formula  space group  case  theory  remark  result  experiment
Y5Si3N9  Cmce  (001) surface  r²SCAN  may be polar  surface formation energy 2.1 J m-2  -
La4BiO4I  C2/m  -  r²SCAN  -  bulk modulus B 64 GPa  -
Pb2TlBr5  I4/mcm  -  r²SCAN+rVV10  -  ΔEf -1.0 eV/atom  -
3R-WS2  R3m  -  r²SCAN+D4  -  ΔEf -0.9 eV/atom  WS2 (C7, P63/mmc): formation enthalpy -259.4 kJ/mol (298.15 K)
Nb3B2C2  R-3m  spin-orbit: if heavy  linear response in r²SCAN  -  λe-ph 0.59  -
MoTl3F6  I4/m  -  r²SCAN  -  crystal density 7.15 g/cc; signed distance to the hull of all other phases (positive above) 4 meV/atom; cohesion energy 3.93 eV/atom  -
Cu2ZnGeSe4  I-4  -  DD-r²SCANH with spin-orbit coupling  -  excess of the smallest direct bandgap over the fundamental bandgap at the DD-r2SCANH level 0.00 eV  -
Au3Cs  R-3m  -  rev-vdW-DF2  -  net spin moment 0.0 Bohr magnetons per atom  -